Computed values

Q: What does GGA-PBE give for monoclinic scandium orthoaluminate [Cm, monoclinic] (-2% (100) biaxial strain)?
A: The elastic strain energy is 6.378 meV per atom and the average in-plane stress (tensile positive) is -4.200 GPa.

Q: What does GGA-PBE give for tetragonal BaAu<sub>2</sub>Se<sub>2</sub> [I4/mmm, tetragonal]?
A: The V/N is 24.9 Å³ per atom.

Q: What does GGA-PBE give for RuSi2 [Fm-3m] (on the lattice of NiSi2)?
A: The mean nearest-neighbour distance is 2.360 Å and the ⟨d<sub>NN</sub>⟩ (Ru site, 8-fold coordination) is 2.360 Å.

Task: estimate the GGA-PBE result for Pt3Zn2Al [P4/mmm].
Answer: enthalpy of formation -0.71 eV atom⁻¹